Compound	Symmetry	Case	Method	Remark	Result	measured
RbZnSb	P63/mmc	-	r2SCAN+rVV10	-	shear modulus G 21 GPa; elastic modulus 51 GPa	-
rhombohedral LaCu3O5C	R3m	-	r2SCAN+rVV10	-	E_f -1.63 eV/atom	-
monoclinic Al8FeMo2	C2/m	-	DFT-r2SCAN	-	bulk modulus K 140 GPa	-
monoclinic Y2Ba2S5	C2/m	-	DFT-r2SCAN	-	theoretical E_g^dir 1.59 eV	-
hexagonal Ti4GaN3	P63/mmc	-	DFT-r2SCAN	-	average volume per atom 11.2 A^3/atom	-
monoclinic Hf3AlN5	C2/m	-	DFT-r2SCAN	-	theoretical E_g^dir 1.43 eV	-
rhombohedral Co3Fe2	R-3m	-	DFT-r2SCAN	-	average volume per atom 11.3 A^3/atom	-
rhombohedral Nd3Li3Sb4	R3m	without spin polarization	r2SCAN+rVV10	-	density ρ 5.66 g cm⁻³; electronic DOS g(E_F) 0.043 per eV per atom	-
monoclinic InAuBaO4	C2/c	-	DFT-r2SCAN	-	theoretical E_g^dir 2.24 eV	-
monoclinic MnBiO3	C2/c	-	r2SCAN+U	-	E_f -1.68 eV/atom	-
tetragonal Zn4Pd3Co2	P4/nmm	-	DFT-r2SCAN	the magnetic order is undecided	net magnetic moment μ 0.41 μB/atom	-
monoclinic MnBiF6	C2/m	-	r2SCAN+U+rVV10	-	average volume per atom 12.5 A^3/atom	-
monoclinic AgSbTe3	C2	-	HSE06+D3	without spin-orbit coupling	theoretical electronic band gap 0.21 eV	-
Mg2Fe13V8O32	C2/m	-	DFT-r2SCAN	-	average volume per atom 10.6 A^3/atom	-
hexagonal Ca5Sb3	P63/mcm	-	r2SCAN+rVV10	-	E_f -1.19 eV/atom	-
orthorhombic Mn2LaSiC	Cmcm	-	DFT-r2SCAN	-	density ρ 6.00 g cm⁻³; crystal binding energy relative to isolated atoms 4.93 eV/atom; electronic DOS g(E_F) 0.401 per eV per atom	-
orthorhombic BeFeSi	Pnma	-	DFT-HSE06	-	theoretical E_g^dir 1.61 eV	-
CoPd5Ge2Si	Amm2	-	DFT-r2SCAN	-	average volume per atom 14.4 A^3/atom	-
orthorhombic MnCoO2	Pmn21	-	DFT-r2SCAN	-	net magnetic moment μ 0.00 μB/atom	-
trigonal Mo2C	P-31m	(10-11) slab	DFT-r2SCAN	-	WF 3.69 eV	Mo2C (phase not stated): work function = 4.74 eV
tetragonal FeGeSi	P4/nmm	-	DFT-r2SCAN	-	maximum atomic magnetic moment μ_max 1.08 μ_B; magnetisation μ_0M 0.00 T; absolute value of the spin polarization at E_F 0.00 %; ferromagnetic stabilization energy relative to the lowest competing magnetic order -28 meV per magnetic atom	-
rhombohedral Sr3B2O6	R-3c	-	r2SCAN+rVV10	-	shear modulus G 32 GPa; elastic modulus 86 GPa	-
FeV2O4	Fd-3m	-	r2SCAN+U+rVV10	-	E_f -2.25 eV/atom	-
Mg2PtSi	P63/mmc	-	DFT-r2SCAN	-	net magnetic moment μ 0.00 μB/atom	-